Ag<sub>2</sub>PdBa (space group R-3m) | r2SCAN meta-GGA | volume: 26.0 Å³ per atom
RbH<sub>2</sub>SI (space group Pmma) | mBEEF | volume: 34.8 Å³ per atom
BiYK<sub>2</sub>Se<sub>4</sub> (space group P2/m) | DFT (PBEsol) | volume: 29.0 Å³ per atom
Li<sub>2</sub>KSb (space group R3m) | r2SCAN meta-GGA | volume: 30.5 Å³ per atom
AuPS<sub>2</sub> (space group Cm), +2.4% axial strain in the [001] direction | r2SCAN+D3(BJ) | volume: 21.9 Å³ per atom
SrAl2S4 (space group I422) | PBEsol+D3(BJ) | volume: 21.9 Å³ per atom
IrCrSe (space group Cmcm) | DFT-LDA | volume: 16.9 Å³ per atom
Co<sub>2</sub>TaTiGe<sub>2</sub> (space group P4mm) | SevenNet-0 (machine-learned potential) (remark: doubtful: it relaxed to a cell whose proportions differ from the given one's by over 8%) | volume: 14.4 Å³ per atom
Al<sub>3</sub>Cu<sub>4</sub>Ti (space group I4/mmm) | r2SCAN meta-GGA | volume: 13.2 Å³ per atom
Ba2LuWO6 (space group C2/m, no. 12) | HISS | volume: 14.2 Å³ per atom
SnRhMnTi (space group F-43m) | r2SCAN meta-GGA | volume: 14.7 Å³ per atom
ScClIBr (space group C2) | r2SCAN+D3(BJ) | volume: 32.9 Å³ per atom